DFT results

Mo3YLiO8 in P3m1, trigonal by r2SCAN+U -> net spin moment 0.0 μB per atom
FeTiTe in F-43m by r2SCAN+rVV10 -> net spin moment 0.0 μB per atom
BeU2 in P6/mmm, hexagonal by r²SCAN -> net spin moment 0.0 μB per atom
RbCuNiF6 in F-43m by r²SCAN -> net spin moment 0.0 μB per atom
Tl2GeTe3 in P21/c by r2SCAN+rVV10 -> net spin moment 0.0 μB per atom
BeMnSiO4 in I-4 by GGA-PBE -> net spin moment 0.0 μB per atom
Fe3CrO6 in R32 by HSE -> net spin moment 0.0 μB per atom
Mn12LaB6 in R-3m, rhombohedral by LDA -> net spin moment 0.0 μB per atom